Fm-3m TaN(100) on I-42d CdGeAs2(101) by r2SCAN+rVV10 → smallest cross-interface atomic separation 2.55 Å, interface dipole -1.41 eV
hexagonal AlN(11-20) with a cubic Pd3Sn(111) overlayer by r2SCAN+rVV10 → smallest cross-interface atomic separation 2.19 Å, interface dipole 0.55 eV
monoclinic AlGa3N4(010) [wurtzite (11-20)]/orthorhombic AlGaN2(100) [wurtzite (11-20)] by r2SCAN+rVV10 with HSE06 band edges → valence band offset ΔE_v (positive if lower in AlGaN2) 0.27 eV, conduction band offset ΔE_c (positive if lower in AlGaN2) -0.38 eV
tetragonal InGaAs2(001) [zincblende (100)] with a cubic ThN(100) overlayer by r2SCAN+rVV10 (remark: this method failed a lab check: work of separation) → work of separation per unit area 1.66 J m⁻²